We ran r2SCAN+SOC on the (10-10) surface plane of Ag1 Ba2 in No. 164 (12.3 Å slab) and found that its E_surf is 0.41 J/m2.
When the (001) surface plane of Au1 Fe1 Pd3 in No. 15 (6.7 Å slab) is calculated with EAM (force field), the E_surf is 1.44 J/m2.
When the (110) surface plane of Au4 Ba3 Cu2 in No. 12 (8.5 Å slab) is calculated with PET-OMAD-S (machine-learned potential), the E_surf is 0.68 J/m2.
When the (010) surface of Sr2Ag2Ge in C2/c (11.9 Å film) is calculated with hybrid DFT (HSE06) (remark: doubtful: it includes the strain energy of another functional's geometry), the E_surf is 0.67 J/m2.
When the (11-20) surface plane of Ca1 O4 Pu1 in No. 166 (3.8 Å slab) is calculated with PBEsol+U (remark: doubtful: it includes the strain energy of another functional's geometry), the E_surf is 0.72 J/m2.
We ran r2SCAN+rVV10 on the (110) surface plane of Ba1 Cr1 O4 Sr1 in No. 11 (8.0 Å slab) and found that its E_surf is 0.84 J/m2.
We ran DFT (PBEsol) on the (100) surface plane of In1 Pd7 Sb2 in No. 139 (4.0 Å slab) and found that its E_surf is 1.31 J/m2.
We ran DFT (r2SCAN) on the (11-20) surface plane of In1 P1 Y2 in No. 166 (7.7 Å slab) and found that its E_surf is 1.19 J/m2.
When the (100) surface plane of H2 Pd1 Zr2 in No. 139 (7.9 Å slab) is calculated with DFT (PBEsol), the E_surf is 1.93 J/m2.
We ran DFT (r2SCAN) on the (0001) surface plane of Pt3 Te2 in No. 155 (10.6 Å slab) and found that its E_surf is 0.94 J/m2.
We ran MACE-MPA-0 (machine-learned potential) on the (110) surface plane of Al2 Au1 Ti3 in No. 123 (8.0 Å slab) and found that its E_surf is 1.57 J/m2.
When the (100) surface plane of As1 La1 N1 Ru1 in No. 129 (8.1 Å slab) is calculated with r2SCAN+SOC (remark: doubtful: it includes the strain energy of another functional's geometry), the E_surf is 1.33 J/m2.
We ran MACE-MPA-0 (machine-learned potential) on the (0001) surface of Mo2Cr in P-3m1 (5.3 Å film) and found that its E_surf is 3.03 J/m2.
We ran DFT (PBEsol) on the (101) surface plane of Al5 Co4 Pd1 in No. 123 (11.0 Å slab) and found that its E_surf is 2.79 J/m2.
When the (11-20) surface plane of Au1 Ba1 Sn1 in No. 187 (7.3 Å slab) is calculated with hybrid DFT (HSE06) (remark: doubtful: it includes the strain energy of another functional's geometry), the E_surf is 0.68 J/m2.
When the (11-20) surface plane of Al2 Ga1 Ni4 Y1 in No. 166 (10.0 Å slab) is calculated with DFT (r2SCAN), the E_surf is 1.71 J/m2.